SI (Aea2); r2SCAN+D3(BJ); hole conductivity effective mass (directional harmonic mean): 0.651 m_0